{"compound": "Pb3Mg2Se3S2", "space_group": "No. 44", "system": "+0.75% [100] uniaxial strain", "method": "hybrid DFT (HSE06)", "computed direct band gap [eV]": 1.458, "energy relative to the unstrained structure [meV per atom]": 0.256, "uniaxial normal stress (compression negative) [GPa]": 0.590}
{"compound": "NaLaZr2O6", "space_group": "C2/c", "method": "N12", "remark": "doubtful: it includes the strain energy of another functional's geometry", "relative energy vs. the R3 polymorph [meV per atom]": 92.42}
{"compound": "NaYPo2", "space_group": "R-3m", "method": "DFT (PBEsol)", "remark": "without LO-TO splitting", "highest-frequency Γ mode without LO–TO splitting [cm-1]": 172}
{"compound": "GaAlNi3Ta", "space_group": "No. 99", "method": "PET-OMat-S (machine-learned potential)", "enthalpy of formation [eV per atom]": -0.41}
{"compound": "Mn5Pd4", "space_group": "No. 71", "method": "DFT (r2SCAN)", "remark": "not the ground state; doubtful: it relaxed to a cell whose proportions differ from the given one's by over 8%", "speed of sound (longitudinal, polycrystalline) [km s⁻¹]": 4.364, "polycrystalline transverse sound velocity [km s⁻¹]": 1.991, "elastic-constant Debye temperature TD [K]": 269.9}
{"compound": "bcc iron", "space_group": "No. 229", "system": "-0.8% [111] uniaxial strain", "method": "DFT (PBEsol)", "total magnetic moment per atom [μB per atom]": 2.09, "measured": "unstrained Fe (Im-3m): saturation moment per atom = 2.18 μB (derived from measured magnetisation and density)"}
{"compound": "Ga5Al3Ca2", "space_group": "No. 38", "method": "BLYP", "mean density of states in a window of roughly ±0.2 eV centred on EF [states/eV per atom]": 0.231}
{"compound": "SnGa2Rh2", "space_group": "No. 164", "method": "hybrid DFT (HSE06)", "computed bandgap [eV]": 0.00}